Computed values

[transition-state theory on optB88-vdW//r²SCAN+rVV10 (no better than guessing on published processes)] bare Cu(111) versus methylated amorphous SiO2 (SiOCH model) with 2.8 Si-CH3 per nm² and 1.4 OH per nm², initial uptake of HfCl4 after the inhibitor 3-hexyne (100 Pa; a full layer wherever it stays), P_prec = 10 Pa (remark: r2SCAN+rVV10 missed its lab check on sticking probabilities; first steps on ideal surfaces, not a film's selectivity; one patch of a glass that a learned potential made; the limits are for a further step that takes 1 s or no time; the slab may have a lower form; this approach missed its lab check on selectivity; uptake on Cu(111) is rough): lower limit of the common logarithm of the Cu(111)-to-SiOCH uptake-rate ratio at 150 °C = -8.0, lower limit of the common logarithm of the Cu(111)-to-SiOCH uptake-rate ratio at 250 °C = -9.0, lower limit of the common logarithm of the Cu(111)-to-SiOCH uptake-rate ratio at 350 °C = -9.5, upper limit of the common logarithm of the uptake rate on Cu(111) divided by that on SiOCH, 150 °C = 0.1, upper limit of the common logarithm of the uptake rate on Cu(111) divided by that on SiOCH, 250 °C = 0.5, upper limit of the common logarithm of the uptake rate on Cu(111) divided by that on SiOCH, 350 °C = 1.0